DFT results

Crystal	Case	Method	Remark	Energy change per molecule added on taking the packing density from 2.58 to 3.45 per nm² (negative if energy is released) [eV]	Energy change per molecule added on taking the packing density from 3.45 to 5.17 per nm² (negative if energy is released) [eV]
bare anatase TiO2(101)	ordered monolayer of the sulfonic acid C6H6O3S (R-SO3H → RSO3* + H*, R = phenyl, H* on a surface anion)	optB88-vdW on rev-vdW-DF2 geometries	not checked against measurements; a small difference, which magnifies errors	-2.1	-0.7